DFT results

| Compound | Space group | Case | Functional | Remark | Result |
|---|---|---|---|---|---|
| Al5PAs4 | I-4m2 | - | LAK | doubtful | average electron effective mass 0.37 m_e |
| MoSSe | - | 2D sheet, +2% biaxial strain in its plane | PBEsol | - | ⟨dNN⟩ 2.449 Å; out-of-plane distance between the outermost atoms 3.180 Å; d_min(Se–first shell) 2.524 Å; maximum first-shell Se–neighbour separation r_max 2.524 Å |
| magnesium zinc oxide Mg5ZnO6 | C2/m, no. 12 | +2.4% biaxial strain in the (001) plane | PET-OMAD-S (machine-learned potential) | - | E(ε) − E(0) 9.596 meV atom⁻¹; average in-plane stress (σxx + σyy)/2 (tensile > 0) 6.332 GPa |
| WV3O8 | Pmmm | +4.5% shear strain between [010] and [001] | PBE | - | total magnetic moment per atom 0.35 Bohr magnetons per atom |
| MnMgSSe | Pmm2, no. 25 | on the lattice of MgZnSSe | TPSS | - | maximum atom-resolved spin moment 4.334 μB |
| α-tin(II) oxide | - | +1.6% biaxial strain in the (100) plane, other dimensions held | PBE+D3(BJ) | - | E(ε) − E(0) 1.599 meV atom⁻¹; average in-plane stress (σxx + σyy)/2 (tensile > 0) 1.218 GPa |
| SbMnO3 | I4mm | - | rev-vdW-DF2 | - | maximum atom-resolved spin moment 3.276 μB |
| CdGePBi | R3m, no. 160 | - | rev-vdW-DF2 | - | average Fermi velocity 8.466 10⁵ m/s |
| barium bismuth niobium oxide Ba2BiNbO6 | P4/mmm, no. 123 | at 4 GPa | PBEsol | - | V/N 15.2 A^3/atom |
| Ga2SeS | P-6m2 | - | LDA | - | V/N 22.2 A^3/atom |
| Ga2In2N3Sb | Amm2, no. 38 | - | PBE | - | E_f 0.27 eV atom⁻¹ |
| magnesium beryllium phosphide MgBe2P2 | P-3m1, no. 164 | -2.4% uniaxial strain along [11-20] | HSE06@PBE | - | computed direct gap Eg,dir 3.258 eV |
| SnGe4Si | Imm2, no. 44 | -1% biaxial strain in the (001) plane | PBEsol | - | average in-plane stress (σxx + σyy)/2 (tensile > 0) -1.181 GPa |
| ordered Mg0.5Zn0.5O | R-3m, no. 166 | +0.75% biaxial strain in the (0001) plane | PBE | - | strain perpendicular to the (0001) plane -0.432 % |
| ordered Ba0.5Sr0.5ZrO3 | Fm-3m, no. 225 | at 8 GPa | PBE | - | computed band gap Eg 3.34 eV |
| In2GaAl3P6 | P3m1 | - | GFN1-xTB (tight binding) | - | B0 70 GPa |